DFT results

Ni2IrSi [Fmmm] | r2SCAN meta-GGA | DOS at E_F: 0.57 per eV per atom
La2MgIn [Pmmm] | r2SCAN meta-GGA | reflectance at a wavelength of 450 nm: 55 % | reflectance at a wavelength of 550 nm: 61 % | reflectance at a wavelength of 633 nm: 61 % | reflectance at a wavelength of 650 nm: 60 %